First-principles data

Q: What does PET-OMat-S (machine-learned potential) give for a (110) slab of cubic cesium hexabromotungstate(IV) in No. 225 (slab thickness = 11.2 Å)?
A: The surface energy is 0.06 J/m².

Task: estimate the HSE12s result for tetragonal CuAu3(100) in No. 139 (slab thickness = 5.9 Å) (remark: doubtful: it includes the strain energy of another functional's geometry).
Answer: surface energy 1.07 J/m²